Calculated properties

| crystal | space group | case | theory | result |
|---|---|---|---|---|
| CeHf3O8 | P1 | inner-shell 4f7/2 electrons of Hf atoms | HSE06 hybrid DFT | BE relative to the VBM 13.61 eV |
| Mg2SnSiP4 | I-4 | Mg 2p3/2 core level | HSE06 hybrid DFT | BE relative to the VBM 48.78 eV |
| 3R-AgRhO2 | - | inner-shell 3d5/2 electrons of Rh atoms | HSE06 hybrid DFT | BE relative to the VBM 306.24 eV |
| pyrochlore bismuth stannate | Fd-3m | inner-shell 4f electrons of Bi atoms, reference: bismuth, in space group 166 | r2SCAN meta-GGA | BE relative to the VBM 157.25 eV; chemical shift of the core level 0.25 eV; initial-state core-level shift -0.97 eV; final-state contribution to the CLS 1.22 eV |
| nickel aluminate | Imma | inner-shell 1s electrons of O atoms, reference: IrO2, in space group 136 | r2SCAN meta-GGA | BE relative to the VBM 530.29 eV; chemical shift of the core level 0.29 eV; initial-state core-level shift -1.99 eV; final-state contribution to the CLS 2.28 eV |
| calcium hexafluorotitanate | Fm-3m | inner-shell 2p electrons of Ca atoms, reference: calcium, in space group 225 | r2SCAN meta-GGA | BE relative to the VBM 343.29 eV; chemical shift of the core level -2.91 eV; initial-state core-level shift -6.93 eV; final-state contribution to the CLS 4.01 eV |
| defect chalcopyrite cadmium indium telluride | - | inner-shell 3d5/2 electrons of Cd atoms | HSE06 hybrid DFT | BE relative to the VBM 402.17 eV |
| wurtz-stannite AgCd2GaS4 | - | inner-shell 3d5/2 electrons of Cd atoms | HSE06 hybrid DFT | BE relative to the VBM 401.67 eV |
| type-II clathrate germanium | - | inner-shell 3d electrons of Ge atoms, reference: germanium, in space group 227 | r2SCAN meta-GGA | BE relative to the VBM 28.34 eV; chemical shift of the core level -1.02 eV; initial-state core-level shift -1.07 eV; final-state contribution to the CLS 0.06 eV |
| In7GeIrO8 | F-43m | inner-shell 4f7/2 electrons of Ir atoms | HSE06 hybrid DFT | BE relative to the VBM 58.06 eV |
| monoclinic zinc metasilicate pyroxene | - | inner-shell 2p electrons of Si atoms, reference: silicon, in space group 227 | r2SCAN meta-GGA | BE relative to the VBM 99.78 eV; chemical shift of the core level 0.99 eV; initial-state core-level shift -1.28 eV; final-state contribution to the CLS 2.27 eV |
| MgZnSi2P4 | I-4 | inner-shell 2p electrons of Zn atoms, reference: zinc, in space group 194 | r2SCAN meta-GGA | BE relative to the VBM 1021.10 eV; chemical shift of the core level -0.70 eV; initial-state core-level shift -1.38 eV; final-state contribution to the CLS 0.68 eV |
| Bi12GeO20 | I23 | Ge 3d core level, reference: germanium, in space group 227 | r2SCAN meta-GGA | BE relative to the VBM 28.12 eV; chemical shift of the core level -1.24 eV; initial-state core-level shift -1.96 eV; final-state contribution to the CLS 0.72 eV |
| scheelite-type calcium tungstate | - | inner-shell 1s electrons of O atoms | HSE06 hybrid DFT | BE relative to the VBM 526.70 eV |
| cubic perovskite barium titanate | - | inner-shell 3d electrons of Ba atoms, reference: barium, in space group 229 | r2SCAN meta-GGA | BE relative to the VBM 777.02 eV; chemical shift of the core level -3.48 eV; initial-state core-level shift -5.17 eV; final-state contribution to the CLS 1.68 eV |
| Y2VO5 | C2/c | Y 3d core level, reference: yttrium, in space group 194 | r2SCAN meta-GGA | BE relative to the VBM 157.59 eV; chemical shift of the core level 1.79 eV; initial-state core-level shift -0.41 eV; final-state contribution to the CLS 2.20 eV |
| K6CoSe4 | P63mc | inner-shell 3d5/2 electrons of Se atoms | HSE06 hybrid DFT | BE relative to the VBM 51.55 eV |
| BaLa2PtO5 | P4/mbm | inner-shell 1s electrons of O atoms | HSE06 hybrid DFT | BE relative to the VBM 527.40 eV |
| ordered In0.25Al0.75Sb | P-43m | inner-shell 3d5/2 electrons of Sb atoms | HSE06 hybrid DFT | BE relative to the VBM 524.61 eV |
| delafossite copper aluminum oxide | R-3m | inner-shell 2p electrons of Cu atoms, reference: copper, in space group 225 | r2SCAN meta-GGA | BE relative to the VBM 932.39 eV; chemical shift of the core level -0.31 eV; initial-state core-level shift -1.27 eV; final-state contribution to the CLS 0.96 eV |
| tetradymite-type Bi2Te2Se | R-3m | Se 3d5/2 core level | HSE06 hybrid DFT | BE relative to the VBM 52.48 eV |
| monoclinic ZrO2 | P21/c | O 1s core level | HSE06 hybrid DFT | BE relative to the VBM 526.51 eV |
| M'-type gadolinium tantalate | - | inner-shell 1s electrons of O atoms | HSE06 hybrid DFT | BE relative to the VBM 526.40 eV |
| sinoite (disilicon dinitride oxide) | - | inner-shell 1s electrons of N atoms | HSE06 hybrid DFT | BE relative to the VBM 394.96 eV |
| delafossite silver aluminate | R-3m | inner-shell 1s electrons of O atoms, reference: IrO2, in space group 136 | r2SCAN meta-GGA | BE relative to the VBM 529.30 eV; chemical shift of the core level -0.70 eV; initial-state core-level shift -2.47 eV; final-state contribution to the CLS 1.77 eV |
| corundum-type chromia | - | inner-shell 1s electrons of O atoms | r2SCAN+U | BE relative to the VBM 528.91 eV |
| o-hafnium oxide | Pca21 | inner-shell 1s electrons of O atoms, reference: IrO2, in space group 136 | r2SCAN meta-GGA | BE relative to the VBM 528.06 eV; chemical shift of the core level -1.94 eV; initial-state core-level shift -3.61 eV; final-state contribution to the CLS 1.67 eV |
| ordered GeTe0.5Se0.5 | R-3m | inner-shell 3d electrons of Te atoms, reference: NiTe2, in space group 164 | r2SCAN meta-GGA | BE relative to the VBM 572.87 eV; chemical shift of the core level 0.25 eV; initial-state core-level shift -0.18 eV; final-state contribution to the CLS 0.42 eV |
| delafossite copper scandium oxide | R-3m | inner-shell 1s electrons of O atoms | HSE06 hybrid DFT | BE relative to the VBM 528.30 eV |
| GeS2 | I-42d | S 2p core level, reference: 2H-TaS2, in space group 194 | r2SCAN meta-GGA | BE relative to the VBM 160.88 eV; chemical shift of the core level 0.07 eV; initial-state core-level shift -0.64 eV; final-state contribution to the CLS 0.70 eV |
| ordered In0.25Ga1.75O3 | P-1 | inner-shell 3d5/2 electrons of In atoms | HSE06 hybrid DFT | BE relative to the VBM 439.14 eV |
| ordered AlSb0.25As0.75 | P-43m | inner-shell 3d5/2 electrons of Sb atoms | HSE06 hybrid DFT | BE relative to the VBM 524.16 eV |